First-principles data

- AuCuS [Cmcm]: optPBE-vdW Debye characteristic temperature from elastic data 176.9 K